Simulation summary

| compound | space group | case | expt. | method | remark | result |
|---|---|---|---|---|---|---|
| CdO2Pb | P4/nmm | - | - | rev-vdW-DF2 | doubtful | hole mass (harmonic mean over directions) 0.991 m_e |
| ordered Na0.5Li0.5Ta0.5Nb0.5O3 | R3 | +0.5% strain applied along the [1-100] axis | - | GGA-PBE | doubtful | hole mass (harmonic mean over directions) 3.342 m_e |
| ordered Ba0.5Sr0.5Hf0.5Ti0.5O3 | F-43m | - | - | DFT-LDA | doubtful | hole mass (harmonic mean over directions) 1.129 m_e |
| B5N6Sc | R32 | P = 1 GPa | - | PBE+D3(BJ) | - | hole mass (harmonic mean over directions) 2.656 m_e |
| ordered Ba0.5Ca0.5SnO3 | Pm | - | - | GGA-PBEsol | doubtful | hole mass (harmonic mean over directions) 1.120 m_e |
| O8SiTi3 | Cmmm | +2.4% shear, axes [010] and [100] | - | GFN1-xTB (tight binding) | - | hole mass (harmonic mean over directions) 0.987 m_e; energy relative to the unstrained cell 1.081 meV/atom; shear stress 1.612 GPa |
| rock-salt silver chloride | - | +0.75% strain applied along the [110] axis | - | GGA-PBEsol | doubtful | hole mass (harmonic mean over directions) 0.632 m_e |
| ordered NaTa0.5Nb0.5O3 | R3 | under biaxial strain of -1% in the (0001) plane | - | AM05 | doubtful | hole mass (harmonic mean over directions) 4.351 m_e |
| ice VIII (water) | - | +1.8% shear, axes [110] and [001] | - | PBE+D3(BJ) | - | hole mass (harmonic mean over directions) 3.528 m_e; energy relative to the unstrained cell 0.095 meV/atom; shear stress 0.257 GPa |
| cadmium sulphide | P63mc | - | CdS (wurtzite, zincblende): hole mass 0.8 m_e (300 K) | GGA-PBE | - | hole mass (harmonic mean over directions) 0.314 m_e |
| rock-salt strontium telluride | - | +1.6% (001) biaxial strain, out-of-plane dimension fixed | - | r2SCAN meta-GGA | - | hole mass (harmonic mean over directions) 0.394 m_e; energy relative to the unstrained cell 5.056 meV/atom; mean in-plane stress, positive in tension 1.349 GPa |
| LiInSe2 | P-4m2 | - | - | r2SCAN meta-GGA | - | hole mass (harmonic mean over directions) 0.488 m_e |
| BaPbTi2O6 | Amm2 | - | - | GLLB-SC | doubtful | hole mass (harmonic mean over directions) 1.115 m_e |
| Ag2PdBr4 | P4/mmm | on the lattice of K2PdBr4 | - | GGA-PBEsol | doubtful | hole mass (harmonic mean over directions) 1.753 m_e |
| ordered InP0.5As0.5 | Pm | - | - | RPBE+D3 | doubtful: the gap is so narrow that the bands may be inverted | hole mass (harmonic mean over directions) 0.059 m_e |
| ordered LiTa0.5Nb0.5O3 | R3 | +1.6% (0001) biaxial strain, out-of-plane dimension fixed | - | DFT-LDA | - | hole mass (harmonic mean over directions) 2.333 m_e; energy relative to the unstrained cell 4.043 meV/atom; mean in-plane stress, positive in tension 4.368 GPa |
| ordered Bi2S1.5Te1.5 | - | free-standing 2D crystal, isotropic in-plane strain of +1.6% | - | GGA-PBEsol | doubtful | hole mass (harmonic mean over directions) 0.277 m_e |
| Ba2O6PbZr | P4/mmm | - | - | DFT-LDA | doubtful | hole mass (harmonic mean over directions) 1.429 m_e |
| ordered CdSe0.25S0.75 | P-43m | - | - | revPBE+D3(BJ) | - | hole mass (harmonic mean over directions) 0.283 m_e |
| ordered Ga0.75Al0.25As | Cm | +4.5% strain applied along the [001] axis | - | GGA-PBE | - | hole mass (harmonic mean over directions) 0.585 m_e |
| Al2Ga2O8Si | C2/m | - | - | r2SCAN meta-GGA | doubtful | hole mass (harmonic mean over directions) 4.168 m_e |
| sodium chromite | C2/m | under biaxial strain of -3% in the (001) plane | - | GGA-PBEsol | - | hole mass (harmonic mean over directions) 2.215 m_e; largest spin moment on one atom 2.614 μB; energy relative to the unstrained cell 18.00 meV/atom; mean in-plane stress, positive in tension -9.610 GPa |
| bismuth tungstate | Cmce | -1% strain applied along the [001] axis | - | GGA-PBE | doubtful | hole mass (harmonic mean over directions) 1.654 m_e |
| LuO3Y | P3m1 | under biaxial strain of +1.5% in the (0001) plane | - | GGA-PBE | - | hole mass (harmonic mean over directions) 0.894 m_e; energy relative to the unstrained cell 5.067 meV/atom; mean in-plane stress, positive in tension 4.046 GPa |